{"compound": "amorphous In-Zn-O with In:Zn = 2:1", "system": "O atom (bonded to 4 In; 2.43 Å from the defect) at interstitial H (charge +1; as a hydroxyl; nearest metals Zn at 2.5 Å, In at 2.6 Å, In at 2.6 Å, Zn at 2.7 Å and In at 2.8 Å)", "method": "r2SCAN meta-GGA", "remark": "not checked against measurements; a learned potential made the glass; without the cell's charged background, about 0.2 eV higher per unit of positive charge; with the core hole its sign may differ", "initial-state chemical shift of the O 1s binding energy from its mean in the defect-free film [eV]": -0.44, "defect-induced initial-state shift in the O 1s binding energy of the same atom [eV]": 0.06}